* Hf4TeSe7 (P3m1): r2SCAN+rVV10 formation energy -1.47 eV per atom
* Ba6Ga2TeO12 (C2/m): r2SCAN+rVV10 density 6.53 g/cm³, energy above competing phases 20 meV/atom, cohesive energy 5.28 eV/atom
* Fe2O12Se4Zn (#7): r2SCAN+U magnetic moment 0.00 μB per atom
* ordered K0.5Na0.5C (#62): r2SCAN meta-GGA magnetic moment 0.00 μB per atom